Computed values

rVV10 predicts that triclinic HgC2N2S2 in P-1, No. 2 (in the unit cell of MnC2N2S2) has a maximum zone-centre vibrational frequency of the computational cell of 2121 cm^-1.
r2SCAN meta-GGA gives cubic InBa3O in Pm-3m, No. 221 (under biaxial strain of +1% in the (001) plane) a density of 5.343 g/cc, a mean NN distance of 2.982 Å, a d_min(O–first shell) of 2.727 Å, a maximum first-shell O–neighbour separation r_max of 2.781 Å and an out-of-plane strain normal to (001) of -0.946 %.
evGW@r²SCAN gives orthorhombic GaAgSTe in I2_12_12_1, No. 24 a calculated direct gap E_g,dir of 1.725 eV.
QSGW predicts that 2H-CuYO2 in P6_3/mmc, No. 194 (under biaxial strain of -1% in the (0001) plane) has a calculated direct gap E_g,dir of 5.296 eV.